Relaxed structures from a DFT study of these cases:
- Si on Ga's site with added H near the interface of Al2O3 on cation-terminated In0.5Ga0.5As(001)
- Si on Ga's site near the interface of Al2O3 on cation-terminated In0.5Ga0.5As(001)

They can include metastable forms and reference structures, such as a clean host or a free molecule. Learned potentials proposed many of the starting structures, and made any amorphous part.

A periodic cell (Al58As48Ga27H2In28O98Si, charge +1), relaxed in HSE06:
262
Lattice="11.849 0 0 0 11.7451 0 0.4268 0.5867 31.418" pbc="T T T"
In 6.501 5.638 0.019
In 0.482 0.112 0.064
Ga 9.076 3.137 0.071
O 7.876 10.601 0.11
Ga 2.652 3.303 0.223
In 11.413 6.611 0.263
In 6.142 0.053 0.454
Ga 2.912 9.169 0.836
Ga 8.964 9.276 0.827
As 4.397 4.715 1.518
As 10.265 4.7 1.646
As 7.655 1.802 1.656
As 7.538 7.457 1.745
As 1.692 1.662 1.826
As 1.548 7.464 1.815
As 10.559 10.765 1.874
As 4.442 10.61 2.004
In 0.056 3.21 3.109
In 5.942 3.253 3.078
Ga 9.036 0.356 3.216
Ga 3.115 6.071 3.173
Ga 8.899 6.061 3.234
In 6.011 8.945 3.283
In 0.092 9.105 3.309
Ga 3.027 0.332 3.388
As 1.705 4.615 4.625
As 7.655 10.516 4.622
As 4.489 1.777 4.718
As 10.338 1.82 4.713
As 7.542 4.611 4.693
As 4.358 7.566 4.732
As 10.322 7.552 4.672
As 1.702 10.527 4.79
In 6.059 0.217 6.123
Ga 3.06 3.195 6.149
In 0.12 6.102 6.104
Ga 8.979 9.047 6.127
In 11.913 0.29 6.158
Ga 8.95 3.209 6.181
In 5.998 6.11 6.166
Ga 3.046 9.052 6.223
As 1.693 1.73 7.632
As 7.622 1.691 7.636
As 4.415 4.641 7.645
As 10.363 4.664 7.621
As 1.675 7.557 7.647
As 7.608 7.591 7.625
As 4.45 10.525 7.636
As 10.341 10.513 7.61
Ga 3.061 0.243 9.077
Ga 8.995 0.225 9.088
In 6.02 3.162 9.084
In 11.946 3.193 9.103
Ga 3.053 6.096 9.099
Ga 9.001 6.128 9.078
In 6.008 9.036 9.107
In 11.911 9.031 9.08
As 7.646 4.63 10.541
As 1.673 10.499 10.529
As 4.429 1.703 10.564
As 10.379 1.679 10.572
As 1.681 4.666 10.596
As 4.433 7.531 10.581
As 10.358 7.563 10.604
As 7.621 10.502 10.563
In 6.038 0.236 12.008
In 11.991 0.229 12.045
Ga 3.057 3.174 12.008
Ga 9.036 3.187 12.004
In 6.078 6.083 12.034
Ga 3.008 9 11.968
Ga 8.948 9.016 12.028
In 11.96 6.117 12.109
As 4.416 10.447 13.37
As 1.734 1.713 13.505
As 7.632 1.737 13.493
As 4.477 4.597 13.481
As 10.301 10.52 13.503
As 10.399 4.578 13.553
As 7.66 7.526 13.56
As 1.649 7.664 13.587
Si 9.012 0.308 14.827
Ga 3.107 11.89 14.833
Ga 3.115 6.113 14.871
In 5.961 9.022 14.873
Ga 9.027 6.01 15.028
In 11.852 2.966 15.053
In 6.02 3.174 15.068
In 11.806 9.061 15.138
As 7.612 10.658 16.139
As 1.847 4.497 16.249
As 10.408 1.244 16.446
As 4.565 1.407 16.401
As 4.483 7.515 16.443
As 1.613 10.707 16.368
As 7.704 4.54 16.555
As 10.398 7.385 16.654
Ga 2.843 8.969 17.529
Ga 3.121 2.89 17.648
Ga 8.854 9.102 17.561
In 6.479 6.474 17.812
Ga 9.015 2.694 17.865
In 0.594 5.95 17.929
In 6.365 12.065 18.065
O 1.47 7.845 18.212
O 7.35 8.275 18.384
O 1.605 2.219 18.56
H 9.879 3.568 18.82
In 1.628 11.856 18.8
O 7.918 1.497 18.878
O 4.361 3.341 18.951
O 2.965 10.052 19.066
O 8.783 10.237 19.11
O 3.419 6.032 19.515
O 5.827 10.533 19.643
O 3.737 0.748 19.676
O 0.678 4.766 19.694
Al 4.621 4.847 19.791
O 6.104 5.86 19.787
Al 0.949 8.407 19.761
O 11.327 9.327 19.821
Al 7.253 9.421 19.765
Al 1.133 3.081 20.023
Al 10.247 10.765 20.129
O 11.873 11.734 20.128
Al 4.086 10.849 20.192
Al 4.288 2.257 20.586
O 11.845 7.145 20.643
Al 8.05 1.504 20.707
O 6.261 2.165 20.836
O 11.501 2.582 20.802
O 2.297 8.345 20.905
O 9.662 0.572 21.046
Al 3.154 6.842 20.99
O 2.574 3.049 21.07
Al 0.467 5.597 21.232
O 7.17 8.306 21.178
O 8.575 3.139 21.423
O 4.789 4.027 21.371
Al 6.227 6.755 21.354
Al 10.895 8.492 21.458
O 9.527 9.729 21.486
Al 11.494 0.932 21.683
O 3.269 10.614 21.838
Al 10.303 3.337 21.908
Al 6.702 3.699 21.853
O 7.418 11.946 21.877
O 2.133 5.709 21.957
O 4.589 6.981 21.981
O 4.342 1.192 22.162
O 10.94 4.991 22.175
O 6.954 5.462 22.325
O 1.319 0.985 22.415
Al 3.064 4.147 22.439
Al 2.174 9.283 22.428
O 9.827 7.481 22.478
Al 8.417 8.643 22.53
O 0.346 9.157 22.507
Al 6.037 1.1 22.561
Al 9.035 11.484 22.768
Al 2.917 12.109 22.86
O 10.898 11.508 23.049
O 11.045 2.364 23.207
O 6.568 2.703 23.296
Al 10.276 6.095 23.47
O 1.618 3.811 23.608
O 2.866 8.127 23.606
O 4.166 4.81 23.68
O 8.527 10.011 23.712
Al 1.108 2.114 23.806
Al 3.803 6.605 23.819
O 7.564 7.72 23.83
Al 11.856 10.309 23.839
O 8.882 1.191 23.895
Al 7.304 6.001 24.013
O 1.836 10.388 24.053
O 8.97 5.209 24.214
O 6.218 0.476 24.339
O 2.844 1.344 24.366
O 11.756 6.413 24.406
Al 7.379 1.792 24.546
Al 1.181 5.161 24.732
O 5.26 6.84 24.761
Al 10.335 1.705 24.869
Al 2.416 9.014 25.074
Al 8.165 8.966 25.12
O 12.115 1.494 25.216
Al 5.046 4.728 25.238
O 6.811 4.818 25.217
O 2.633 5.982 25.246
O 11.043 9.596 25.221
O 6.359 9.577 25.412
O 9.475 7.596 25.53
Al 8.551 4.166 25.695
Al 11.411 7.817 25.694
O 10.256 3.389 25.76
Al 6.106 11.271 25.84
Al 3.726 1.521 25.895
Al 5.401 8.192 25.915
O 7.856 2.54 26.009
O 4.634 3.093 25.955
O 1.256 8.351 26.188
O 3.732 8.802 26.196
O 9.765 0.531 26.25
O 1.036 4.349 26.303
O 4.608 11.861 26.525
O 8.612 9.726 26.696
Al 10.296 10.543 26.689
Al 0.758 1.086 26.826
O 4.532 5.404 26.907
Al 2.627 5.141 27.017
O 11.146 6.606 27.031
Al 9.381 6.685 27.039
O 12.107 11.215 27.045
O 2.41 1.522 27.116
Al 11.423 3.693 27.081
O 6.591 7.501 27.081
O 8.726 5.077 27.232
O 6.971 12.086 27.199
Al 8.479 1.321 27.347
Al 2.613 8.134 27.577
Al 4.858 3.708 27.724
O 11.563 2.097 27.857
O 1.928 6.494 27.968
Al 7.651 8.865 28.036
Al 5.608 6.367 28.123
O 3.107 3.845 28.2
O 10.846 9.477 28.191
Al 5.439 12.16 28.345
Al 12.117 6.235 28.427
O 4.184 7.606 28.375
O 4.919 2.135 28.45
O 8.758 2.708 28.494
O 6.266 4.655 28.46
O 8.879 7.491 28.458
O 6.09 9.729 28.454
Al 0.387 10.438 28.592
Al 8.003 4.256 28.704
O 11.756 4.524 28.673
O 1.983 9.564 28.662
Al 3.092 1.987 28.752
O 9.257 12.095 28.809
O 3.737 11.935 29.132
Al 10.613 1.399 29.222
Al 10.014 8.5 29.443
Al 5.206 8.589 29.42
O 8.474 9.54 29.5
O 11.456 7.21 29.667
Al 3.047 10.506 29.743
O 11.783 11.779 29.711
O 6.171 7.126 29.753
Al 8.086 11.193 29.764
O 6.534 12.069 29.825
O 1.721 2.147 29.905
Al 0.635 3.55 30.005
O 8.305 4.762 30.43
O 10.883 2.69 30.54
O 4.183 9.398 30.566
H 4.127 3.252 30.669
O 1.483 4.647 31.067
O 10.449 8.803 31.174
O 2.159 10.797 31.23

A periodic cell (Al58As48Ga27H2In28O98Si, net moment 1 μB), relaxed in HSE06:
262
Lattice="11.849 0 0 0 11.7451 0 0.4268 0.5867 31.418" pbc="T T T"
In 6.52 5.61 0.026
In 0.47 0.102 0.056
Ga 9.092 3.121 0.079
O 7.876 10.587 0.099
Ga 2.653 3.288 0.217
In 11.424 6.602 0.267
In 6.149 0.05 0.438
Ga 2.918 9.174 0.849
Ga 8.968 9.268 0.818
As 4.395 4.714 1.512
As 7.653 1.8 1.654
As 10.267 4.699 1.65
As 7.538 7.455 1.74
As 1.682 1.659 1.82
As 1.549 7.47 1.82
As 10.552 10.764 1.871
As 4.449 10.624 2.002
In 0.061 3.215 3.112
In 5.941 3.259 3.075
Ga 9.035 0.36 3.215
Ga 3.12 6.078 3.17
Ga 8.901 6.07 3.234
In 6.016 8.954 3.277
In 0.091 9.114 3.31
Ga 3.025 0.345 3.383
As 1.703 4.632 4.62
As 7.651 10.531 4.617
As 4.48 1.795 4.712
As 10.332 1.834 4.706
As 7.535 4.627 4.686
As 4.355 7.584 4.723
As 10.316 7.568 4.669
As 1.698 10.546 4.783
In 6.055 0.239 6.115
Ga 3.057 3.219 6.148
In 0.117 6.123 6.1
Ga 8.976 9.069 6.127
In 11.911 0.313 6.157
Ga 8.947 3.23 6.175
In 5.996 6.133 6.163
Ga 3.045 9.076 6.216
As 7.608 1.724 7.621
As 1.685 1.763 7.625
As 4.406 4.672 7.636
As 10.352 4.694 7.61
As 1.666 7.591 7.631
As 7.598 7.622 7.617
As 10.332 10.543 7.601
As 4.445 10.556 7.622
Ga 3.059 0.28 9.069
Ga 8.98 0.263 9.076
In 6.018 3.201 9.081
In 11.937 3.231 9.099
Ga 3.044 6.137 9.088
Ga 8.992 6.162 9.074
In 6.003 9.075 9.105
In 11.907 9.067 9.076
As 10.35 1.728 10.547
As 7.629 4.679 10.535
As 1.671 10.541 10.509
As 4.422 1.747 10.551
As 1.665 4.72 10.578
As 4.417 7.578 10.564
As 10.345 7.605 10.59
As 7.613 10.546 10.553
In 6.031 0.282 12.006
In 11.97 0.275 12.004
Ga 3.051 3.236 11.988
Ga 9.017 3.235 12.003
In 6.062 6.145 12.032
Ga 3 9.048 11.967
Ga 8.943 9.063 12.027
In 11.946 6.169 12.108
As 1.688 1.785 13.435
As 4.403 10.498 13.359
As 7.62 1.788 13.483
As 10.373 4.642 13.542
As 4.452 4.67 13.463
As 10.316 10.566 13.476
As 7.636 7.595 13.553
As 1.626 7.724 13.581
Si 9.019 0.347 14.801
Ga 3.08 11.998 14.763
Ga 3.083 6.171 14.877
In 5.974 9.125 14.901
In 11.862 3.048 15.03
Ga 9.001 6.082 15.026
In 5.982 3.229 15.051
In 11.793 9.125 15.158
As 7.613 10.772 16.148
As 4.511 1.473 16.325
As 1.795 4.596 16.277
As 1.626 10.79 16.339
As 10.436 1.308 16.393
As 4.473 7.578 16.426
As 7.691 4.586 16.53
As 10.35 7.464 16.663
Ga 2.777 8.993 17.484
Ga 3.082 2.933 17.597
Ga 8.776 9.171 17.584
Ga 9.135 2.814 17.849
In 6.439 6.486 17.81
In 0.488 6.015 17.978
In 6.392 0.521 18.149
O 1.471 7.842 18.199
O 7.291 8.29 18.366
O 1.577 2.268 18.536
H 10.064 3.79 18.641
In 1.572 11.911 18.789
O 8.112 1.66 18.904
O 4.33 3.289 18.949
O 2.622 9.964 19.171
O 8.708 10.222 19.183
O 3.455 6.006 19.53
O 3.603 0.644 19.711
O 0.686 4.784 19.704
Al 1.114 8.579 19.745
Al 4.633 4.795 19.791
O 6.119 5.812 19.787
Al 7.124 9.374 19.797
O 11.372 9.354 19.816
O 5.567 10.178 19.87
Al 1.12 3.1 20.02
Al 10.235 10.749 20.141
O 11.84 11.761 20.124
Al 3.934 10.716 20.235
Al 4.241 2.194 20.556
O 11.947 7.192 20.608
Al 8.105 1.518 20.71
O 6.284 2.136 20.814
O 11.496 2.586 20.807
Al 3.197 6.81 21.008
O 2.366 8.314 20.994
O 9.679 0.559 21.096
O 2.562 3.027 21.07
Al 0.506 5.64 21.226
O 7.243 8.217 21.183
O 4.788 3.983 21.372
Al 6.253 6.712 21.355
Al 10.956 8.482 21.425
O 8.597 3.145 21.456
O 9.585 9.72 21.52
Al 11.486 0.929 21.693
Al 6.704 3.665 21.845
Al 10.325 3.354 21.921
O 3.198 10.601 21.912
O 7.439 11.927 21.86
O 2.167 5.688 21.979
O 4.624 6.938 22.015
O 4.346 1.18 22.14
O 10.989 5.002 22.174
O 6.972 5.416 22.327
O 1.31 0.981 22.426
Al 3.084 4.116 22.439
Al 6.048 1.069 22.52
O 9.884 7.462 22.468
Al 8.464 8.606 22.52
O 0.36 9.146 22.53
Al 2.175 9.245 22.509
Al 9.046 11.453 22.769
Al 2.917 12.128 22.844
O 10.907 11.511 23.109
O 11.05 2.365 23.219
O 6.562 2.668 23.286
Al 10.313 6.084 23.471
O 1.634 3.79 23.62
O 4.181 4.778 23.689
O 2.885 8.095 23.672
O 8.531 9.976 23.715
Al 1.103 2.104 23.812
Al 3.825 6.574 23.817
O 7.596 7.675 23.829
O 8.877 1.164 23.901
Al 11.852 10.28 23.869
Al 7.356 5.954 23.997
O 1.808 10.334 24.141
O 9.013 5.171 24.208
O 6.214 12.185 24.322
O 2.854 1.332 24.362
O 11.78 6.394 24.43
Al 7.37 1.762 24.536
Al 1.2 5.132 24.743
O 5.259 6.797 24.796
Al 10.343 1.656 24.853
Al 8.17 8.927 25.117
Al 2.414 8.978 25.135
O 12.123 1.475 25.225
Al 5.066 4.73 25.247
O 6.839 4.793 25.212
O 11.038 9.552 25.247
O 2.654 5.936 25.276
O 6.356 9.536 25.416
O 9.479 7.554 25.544
Al 8.566 4.125 25.691
Al 11.417 7.781 25.718
O 10.255 3.341 25.768
Al 6.105 11.238 25.819
Al 3.737 1.505 25.887
Al 5.398 8.157 25.933
O 7.848 2.504 26.011
O 4.649 3.078 25.96
O 9.771 0.49 26.246
O 1.256 8.305 26.244
O 1.038 4.318 26.313
O 3.736 8.765 26.253
O 4.613 11.838 26.517
O 8.608 9.684 26.703
Al 10.293 10.505 26.697
Al 0.764 1.054 26.829
O 4.55 5.378 26.934
Al 2.636 5.108 27.025
Al 9.383 6.644 27.048
O 11.146 6.566 27.048
O 2.419 1.496 27.112
Al 11.425 3.656 27.078
O 6.584 7.472 27.108
O 12.112 11.184 27.057
O 8.736 5.032 27.236
O 6.973 12.044 27.188
Al 8.481 1.278 27.329
Al 2.613 8.091 27.622
Al 4.872 3.679 27.727
O 11.571 2.065 27.864
O 1.933 6.446 28
Al 7.648 8.826 28.042
O 3.118 3.81 28.205
Al 5.612 6.333 28.151
O 10.844 9.449 28.203
Al 5.44 12.125 28.329
O 4.928 2.103 28.449
Al 12.118 6.194 28.441
O 4.179 7.564 28.43
O 8.794 2.66 28.5
O 6.283 4.616 28.478
O 8.881 7.452 28.467
O 6.092 9.701 28.472
Al 12.229 10.416 28.607
Al 3.1 1.957 28.744
Al 8.021 4.212 28.706
O 11.748 4.486 28.677
O 1.973 9.533 28.695
O 9.251 12.047 28.794
O 3.74 11.904 29.122
Al 10.581 1.388 29.211
Al 10.014 8.466 29.448
Al 5.211 8.563 29.444
O 8.47 9.499 29.511
O 11.454 7.176 29.676
O 11.762 11.763 29.717
O 6.185 7.104 29.771
Al 3.048 10.485 29.753
Al 8.077 11.155 29.752
O 6.534 12.046 29.815
O 1.731 2.119 29.904
Al 0.639 3.517 29.999
O 8.321 4.731 30.43
O 10.886 2.664 30.548
O 4.19 9.387 30.584
H 4.137 3.235 30.674
O 1.484 4.623 31.055
O 10.46 8.789 31.175
O 2.165 10.797 31.238

A periodic cell (Al58As48Ga27H2In28O98Si, charge -1), relaxed in HSE06:
262
Lattice="11.849 0 0 0 11.7451 0 0.4268 0.5867 31.418" pbc="T T T"
In 6.523 5.599 0.033
In 0.462 0.101 0.058
Ga 9.096 3.117 0.088
O 7.867 10.58 0.1
Ga 2.652 3.28 0.22
In 11.427 6.596 0.275
In 6.145 0.049 0.437
Ga 8.963 9.263 0.817
Ga 2.915 9.176 0.855
As 4.391 4.71 1.511
As 7.649 1.797 1.655
As 10.265 4.697 1.654
As 7.534 7.45 1.738
As 1.674 1.655 1.819
As 1.547 7.47 1.823
As 10.545 10.76 1.869
As 4.446 10.626 2.004
In 0.056 3.211 3.116
In 5.934 3.255 3.078
Ga 9.029 0.355 3.216
Ga 3.116 6.075 3.172
Ga 8.895 6.068 3.236
In 6.011 8.95 3.276
In 0.083 9.112 3.312
Ga 3.016 0.343 3.383
As 1.697 4.631 4.616
As 7.644 10.527 4.61
As 4.469 1.793 4.708
As 10.324 1.831 4.703
As 7.527 4.626 4.682
As 4.349 7.582 4.718
As 10.308 7.566 4.665
As 1.689 10.546 4.78
In 6.044 0.234 6.108
Ga 3.047 3.218 6.149
In 0.107 6.119 6.098
Ga 8.966 9.066 6.126
In 11.901 0.311 6.16
Ga 8.937 3.227 6.172
In 5.987 6.131 6.165
Ga 3.036 9.076 6.212
As 7.591 1.723 7.605
As 1.674 1.764 7.619
As 4.395 4.671 7.63
As 10.341 4.69 7.6
As 1.654 7.592 7.617
As 7.587 7.623 7.611
As 10.319 10.541 7.595
As 4.439 10.552 7.613
Ga 3.054 0.28 9.062
Ga 8.957 0.262 9.067
In 6.008 3.199 9.08
In 11.924 3.23 9.102
Ga 3.031 6.141 9.082
Ga 8.98 6.158 9.07
In 5.991 9.072 9.11
In 11.897 9.064 9.072
As 4.412 1.745 10.54
As 10.32 1.73 10.525
As 7.615 4.68 10.524
As 1.67 10.537 10.487
As 7.599 10.548 10.547
As 1.652 4.73 10.564
As 4.403 7.574 10.556
As 10.333 7.601 10.575
In 6.014 0.281 12.015
In 11.945 0.265 11.961
Ga 3.042 3.247 11.976
Ga 8.994 3.232 12.004
In 6.045 6.138 12.034
Ga 2.993 9.05 11.967
Ga 8.932 9.057 12.021
In 11.932 6.172 12.11
As 1.635 1.801 13.367
As 4.376 10.506 13.359
As 10.326 10.553 13.441
As 7.605 1.788 13.481
As 10.35 4.65 13.531
As 4.443 4.66 13.464
As 7.61 7.601 13.536
As 1.612 7.729 13.576
Ga 3.04 0.315 14.717
Si 9.015 0.321 14.768
Ga 3.071 6.17 14.871
In 5.988 9.168 14.909
In 11.858 3.058 15.008
Ga 8.969 6.09 15.019
In 5.935 3.184 15.085
In 11.773 9.129 15.164
As 7.592 10.835 16.143
As 10.441 1.306 16.345
As 4.479 1.4 16.316
As 1.784 4.597 16.273
As 1.62 10.796 16.318
As 4.465 7.589 16.403
As 7.671 4.586 16.516
As 10.31 7.477 16.658
Ga 2.748 8.979 17.466
Ga 3.079 2.898 17.562
Ga 8.725 9.212 17.566
Ga 9.233 2.874 17.831
In 6.422 6.49 17.8
In 0.434 6.004 17.958
O 1.453 7.821 18.196
In 6.396 0.558 18.376
H 10.238 3.941 18.412
O 7.257 8.302 18.355
O 1.569 2.268 18.532
In 1.553 11.907 18.771
O 8.301 1.798 18.969
O 4.309 3.269 18.951
O 2.558 9.941 19.173
O 8.693 10.204 19.207
O 3.474 6.007 19.532
O 3.545 0.607 19.747
O 0.699 4.792 19.706
Al 1.121 8.586 19.738
Al 4.637 4.779 19.785
O 6.127 5.798 19.787
Al 7.077 9.356 19.805
O 11.371 9.352 19.829
Al 1.118 3.104 20.011
O 5.462 9.988 19.987
Al 10.226 10.744 20.145
O 11.832 11.76 20.122
Al 3.883 10.663 20.253
Al 4.203 2.18 20.54
O 11.953 7.197 20.622
Al 8.166 1.565 20.729
O 6.335 2.172 20.837
O 11.501 2.59 20.82
Al 3.215 6.818 21.003
O 2.366 8.313 21.009
O 9.703 0.557 21.138
O 2.551 3.022 21.074
Al 0.53 5.648 21.224
O 7.277 8.193 21.187
Al 6.26 6.71 21.347
O 4.778 3.98 21.374
Al 10.963 8.485 21.432
O 8.63 3.176 21.526
O 9.6 9.73 21.547
Al 11.495 0.923 21.691
Al 10.355 3.368 21.95
Al 6.722 3.676 21.863
O 3.17 10.602 21.941
O 7.462 11.948 21.87
O 2.188 5.693 21.983
O 4.635 6.939 22.025
O 4.361 1.191 22.127
O 11.023 5.011 22.193
O 6.975 5.425 22.337
O 1.312 0.984 22.434
Al 3.102 4.117 22.431
Al 6.067 1.094 22.499
O 9.892 7.466 22.484
Al 8.472 8.608 22.526
Al 2.166 9.238 22.529
O 0.355 9.146 22.551
Al 9.055 11.456 22.78
Al 2.928 12.148 22.827
O 11.071 2.378 23.245
O 10.917 11.526 23.157
O 6.56 2.684 23.308
Al 10.331 6.087 23.477
O 1.651 3.791 23.627
O 4.191 4.78 23.694
O 2.887 8.087 23.688
O 8.533 9.978 23.73
Al 1.106 2.109 23.816
Al 3.84 6.574 23.804
O 7.604 7.678 23.845
O 8.882 1.169 23.919
Al 11.852 10.276 23.892
Al 7.376 5.956 24
O 9.03 5.173 24.218
O 1.797 10.315 24.179
O 6.215 12.191 24.324
O 2.866 1.331 24.358
O 11.79 6.395 24.449
Al 7.371 1.765 24.543
Al 1.213 5.13 24.747
O 5.258 6.796 24.808
Al 10.359 1.643 24.853
Al 8.176 8.926 25.126
O 12.138 1.481 25.241
Al 5.074 4.739 25.249
O 6.851 4.803 25.221
Al 2.414 8.964 25.153
O 2.664 5.93 25.291
O 11.038 9.542 25.27
O 6.358 9.536 25.429
O 9.482 7.55 25.562
Al 8.573 4.121 25.693
Al 11.421 7.774 25.734
O 10.256 3.331 25.78
Al 6.108 11.241 25.814
Al 3.744 1.507 25.883
Al 5.4 8.155 25.939
O 7.844 2.505 26.027
O 4.655 3.082 25.965
O 1.042 4.316 26.32
O 1.26 8.293 26.268
O 3.738 8.759 26.272
O 9.78 12.229 26.256
O 4.62 11.841 26.523
O 8.61 9.679 26.718
Al 10.296 10.499 26.709
Al 0.774 1.048 26.839
O 4.56 5.377 26.947
Al 2.642 5.106 27.029
O 2.429 1.494 27.115
Al 11.432 3.647 27.079
Al 9.387 6.636 27.059
O 11.149 6.559 27.063
O 6.583 7.472 27.121
O 12.118 11.18 27.07
O 8.742 5.023 27.245
O 6.976 12.038 27.191
Al 8.486 1.271 27.328
Al 2.615 8.083 27.637
Al 4.878 3.677 27.728
O 11.58 2.06 27.875
O 1.939 6.436 28.017
Al 7.652 8.818 28.051
O 3.124 3.808 28.21
Al 5.616 6.329 28.161
O 10.848 9.443 28.216
Al 5.443 12.125 28.327
Al 12.122 6.185 28.45
O 4.179 7.559 28.449
O 4.934 2.103 28.455
O 8.814 2.649 28.513
O 6.292 4.609 28.487
O 8.883 7.442 28.478
O 6.101 9.697 28.493
Al 12.23 10.414 28.62
Al 3.106 1.957 28.747
Al 8.031 4.201 28.711
O 11.749 4.478 28.682
O 1.975 9.529 28.71
O 9.247 12.036 28.796
O 3.744 11.902 29.125
Al 10.567 1.393 29.21
Al 10.017 8.458 29.456
Al 5.215 8.558 29.457
O 8.475 9.489 29.523
O 11.456 7.166 29.685
O 11.754 11.763 29.724
O 6.189 7.097 29.782
Al 3.052 10.484 29.758
Al 8.07 11.145 29.751
O 6.534 12.047 29.815
O 1.738 2.114 29.908
Al 0.64 3.508 30
O 8.326 4.723 30.434
O 10.888 2.659 30.556
O 4.192 9.387 30.594
H 4.14 3.226 30.681
O 1.485 4.618 31.055
O 10.463 8.784 31.182
O 2.166 10.8 31.242
